Computed values

With r2SCAN+rVV10, we obtain for molybdenum at the gallium position (Mo_Ga) in ordered Ga0.5Al0.5Sb (space group #115) (chemically ordered alloy) (remark: this charge state isn't settled) a Mo–Sb nearest-neighbour bond length for charge 0 of 2.70 Å, a Mo dopant offset from the lattice site at q = 0 of 0.14 Å, a Mo–Sb nearest-neighbour bond length for charge -1 of 2.62 Å and a Mo dopant offset from the lattice site at q = -1 of 0.02 Å.